Computed values

Compound & Symmetry & System & Method & Result \\
\hline
TlGaTi2S6 & Pmm2 & -1.6% biaxial strain in the (001) plane & PBEsol & conduction-band effective mass 0.62 m_0 \\
Ba3Ti2SnO9 & Cmm2 & +2.4% uniaxial strain along [010], other dimensions held & r2SCAN & average nearest-neighbor distance 2.132 Å; minimum first-shell distance around O 1.827 Å; d_max from O to its first coordination shell 2.100 Å \\
Pb₂HfSnO₆ & P4mm, #99 & +1% biaxial strain parallel to (001) & rev-vdW-DF2 & calculated minimum direct band gap 2.465 eV \\
ordered Sn₀.₅Ge₀.₅ & F222, #22 & -3.6% biaxial strain parallel to (100) & PBEsol & DOS near EF (about ±0.2 eV) 0.406 states/eV per atom; strain energy 24.12 meV per atom; average in-plane normal stress (+ tensile, − compressive) -4.851 GPa \\